Computed values

At the transition-state theory on r²SCAN+rVV10 level, dichlorodimethylsilane adsorbed on amorphous SiO2 surface with an OH density of 4.1 nm⁻² (1.45 nm² cell, gas at 10 Pa) (remark: not checked against measurements; one patch of a glass that a learned potential made; the slab has a lower form) shows a log10 of the equilibrium fractional coverage by the intact molecule at 250 °C, ignoring reactions of -5.5.